{"compound": "Sn6SSe4Te", "space_group": "P3m1", "method": "sX-LDA", "calculated band gap [eV]": 0.26}